First-principles data

DFT (r2SCAN) run on BaRuGa6 (P4/mmm) finished: electronic density of states near the Fermi level (within about 0.2 eV) = 0.432 states/eV per atom
DFT (r2SCAN) run on Na2Se2Sr (P-3m1, #164), -1% biaxial strain parallel to (11-20) (remark: doubtful: two programs disagree under PBEsol) finished: direction-averaged hole mass m_h (harmonic mean) = 0.750 m0
rev-vdW-DF2 run on Pt2S6V (P-3m1, #164), under 8 GPa pressure finished: ΔV/V = -11.32 %
DFT (r2SCAN) run on PtRu2Ti (P4/mmm, #123) finished: electronic density of states near the Fermi level (within about 0.2 eV) = 0.967 states/eV per atom, mean Fermi speed = 4.312 10⁵ m/s
OFR2 run on NbSe (P-6m2) finished: cell volume per atom = 18 Å³/atom
DFT (r2SCAN) run on CdPb4Se3Te2 (Cm, #8) finished: CBM effective mass = 0.23 m0
DFT (PBEsol) run on CdMnS2 (Cm, #8), -1% biaxial strain parallel to (100) finished: cell volume per atom = 22 Å³/atom
DFT (PBEsol) run on ThSi2-type Si2Y, +0.5% biaxial strain parallel to (110) finished: theoretical VBM–CBM gap = 0.0 eV [measured: unstrained Si2Y (phase not stated): band gap 0 eV (metallic, no gap)]
MACE-MPA-0 (machine-learned potential) run on La4SnAsTe2 (P2/m) finished: cell volume per atom = 34 Å³/atom
MACE-MPA-0 (machine-learned potential) run on Na2O4SbY (P2/m, #10) finished: cell volume per atom = 15 Å³/atom
DFT (r2SCAN) run on BaBiS3 (Pm-3m, #221) finished: D_calc = 5.179 g/cm^3, mean NN distance = 2.824 Å, cell parameter a = 5.216 Å, mean distance d_avg of the 2 nearest atoms from the S site = 2.608 Å
BEEF-vdW run on Ag5F4H (R-3m, #166) finished: electronic density of states near the Fermi level (within about 0.2 eV) = 0.066 states/eV per atom
DFT (r2SCAN) run on Ag3Ba3Cd2Ge6In (F222, #22) finished: cell volume per atom = 24 Å³/atom
hybrid DFT (HSE06) run on Mo3NiW2 (Pmmm, #47) finished: ΔH_f = 0.4 eV atom⁻¹
mBEEF run on W2C (P-31m), +2% biaxial strain in the (11-20) plane finished: electronic density of states near the Fermi level (within about 0.2 eV) = 0.568 states/eV per atom, strain-induced change in total energy = 18.39 meV/atom, average in-plane stress (σ_xx + σ_yy)/2 (tensile > 0) = 11.65 GPa
SCAN+rVV10 run on AlAsGa4P4 (Imm2, #44), +6.75% shear deformation between [100] and [010] finished: direction-averaged hole mass m_h (harmonic mean) = 0.223 m0